Task: estimate the r2SCAN+U result for Ce2PuO4Te (space group No. 123).
Answer: density of states at the Fermi energy 0.35 per eV per atom

Task: estimate the DFT-r2SCAN result for Nb4WIr5 (space group No. 123).
Answer: density of states at the Fermi energy 0.74 per eV per atom

Task: estimate the DFT-r2SCAN result for CoRhAs (space group No. 129).
Answer: density of states at the Fermi energy 0.56 per eV per atom

Q: What does DFT-r2SCAN give for CoIr8 (space group No. 139)?
A: The density of states at the Fermi energy is 0.93 per eV per atom.

Q: What does DFT-r2SCAN give for Ag8Sn3 (space group C2/m)?
A: The density of states at the Fermi energy is 0.32 per eV per atom.

Task: estimate the DFT-r2SCAN result for Y3AuO (space group No. 63).
Answer: density of states at the Fermi energy 0.79 per eV per atom

Q: What does DFT-r2SCAN give for Sc4PdPt2Zn (space group R-3m)?
A: The density of states at the Fermi energy is 0.60 per eV per atom.

Q: What does DFT-r2SCAN give for K2CdTl3 (space group No. 8)?
A: The density of states at the Fermi energy is 0.36 per eV per atom.

Q: What does r2SCAN+rVV10 give for Bi3Te2Se2 (space group No. 12)?
A: The density of states at the Fermi energy is 0.38 per eV per atom.

Q: What does DFT-r2SCAN give for SrPt3Al9 (space group No. 155)?
A: The density of states at the Fermi energy is 0.22 per eV per atom.

Q: What does r2SCAN+rVV10 give for SrCuVTe3 (space group No. 11)?
A: The density of states at the Fermi energy is 0.47 per eV per atom.

Q: What does DFT-r2SCAN give for TiRhZnAl (space group No. 216)?
A: The density of states at the Fermi energy is 0.13 per eV per atom.

Task: estimate the DFT-r2SCAN result for Ca2AuZn7 (space group No. 115).
Answer: density of states at the Fermi energy 0.45 per eV per atom

Task: estimate the DFT-r2SCAN result for TiV2W (space group Fm-3m).
Answer: density of states at the Fermi energy 0.93 per eV per atom

Q: What does DFT-r2SCAN give for CaLa2Cu9 (space group No. 166)?
A: The density of states at the Fermi energy is 0.40 per eV per atom.

Q: What does DFT-r2SCAN give for CaMg5Sn6 (space group C2/m)?
A: The density of states at the Fermi energy is 0.26 per eV per atom.